1. tetragonal TiMgLi₂S₄ (No. 82): r²SCAN electron effective mass 2.81 electron masses
2. monoclinic Al₂In₃PSb₄ (No. 5): AM05 (remark: doubtful: it includes the strain energy of another functional's geometry) formation energy -0.14 eV per atom